[optB88-vdW//rev-vdW-DF2] adsorbed Al(CH3)Cl2 on Mo(111) (remark: the same calculation in rev-vdW-DF2 missed its lab check): adsorption energy E_ads (negative = bound) = -3.43 eV, reaction energy to form it from solid aluminum and gaseous CH4, HCl and H2 = -5.21 eV